Simulation summary

O5V2 (space group P42/m) by r2SCAN+U+rVV10 => shear modulus 53 GPa, Young's modulus 131 GPa
Mg3Se2S (space group C2), (10-2) surface by r2SCAN+rVV10 => surface energy 0.7 J/m2